Calculated properties

When the (111) surface of CuPd(HCO3)(NO3)3 [P21] is calculated with r2SCAN+U+rVV10 (remark: perhaps lowered by a distortion), the surface energy is 0.3 J/m².
We ran r2SCAN on the (0001) surface of B2O3 [R-3c] and found that its surface energy is 0.1 J/m². Experimentally, B2O3 (phase not stated) has a mean surface energy of 0.096 J/m² (solid).
When the (0001) surface of Li8O6Th [R-3] is calculated with r2SCAN, the surface energy is 0.7 J/m².
We ran r2SCAN on the (01-12) surface of Ir3ReY2 [R-3m] and found that its surface energy is 2.1 J/m².
When the (110) surface of ThSiO4 [P21/c] is calculated with r2SCAN, the surface energy is 0.8 J/m².
We ran r2SCAN+rVV10 on the (100) surface of CdMg2Te3 [Cmc21] and found that its surface energy is 0.4 J/m².
We ran r2SCAN+rVV10 on the (111) surface of Ag2GeIn2Se6 [Cc] and found that its surface energy is 0.5 J/m².
We ran r2SCAN+rVV10 on the (011) surface of AgReTe4 [P21/c] and found that its surface energy is 0.8 J/m².
We ran r2SCAN on the (001) surface of AsCaCs [P4/nmm] and found that its surface energy is 0.1 J/m².
When the (001) surface of BiGeHf2LuPt3Sn [C2221] is calculated with r2SCAN, the surface energy is 1.6 J/m².
When the (100) surface of AlAs4GaIn2 [I-4] is calculated with r2SCAN, the surface energy is 0.9 J/m².
We ran r2SCAN on the (031) surface of NiPt2Si3 [Pnma] (spin-restricted) and found that its surface energy is 1.3 J/m².
We ran r2SCAN on the (10-10) surface of Pt6AlSi2 [P-62m] and found that its surface energy is 1.5 J/m².
We ran r2SCAN+rVV10 on the (31-1) surface of AgH2O4V [C2/c] (remark: perhaps lowered by a distortion) and found that its surface energy is 0.4 J/m².
When the (102) surface of NbTa [P42/mmc] is calculated with r2SCAN, the surface energy is 2.4 J/m².
We ran r2SCAN+rVV10 on the (1-10) surface of P2Ra2S6 [P-1] (remark: perhaps lowered by a distortion) and found that its surface energy is 0.4 J/m².